Calculated properties

β-silicon nitride (0001) surface, 4.4 Å film / RPBE / ionisation energy: 5.58 eV
Al2 As1 Ga1 Sb2 (11-20) surface in P3m1, 8.6 Å film / LAK / ionisation energy: 5.08 eV
GeSi3 in P21/m, (010) surface, 5.8 Å film, hydrogen-capped / RPBE / ionisation energy: 5.12 eV
rock-salt PbSe in Fm-3m, (001) surface, 9.3 Å film / r²SCAN / ionisation energy: 4.49 eV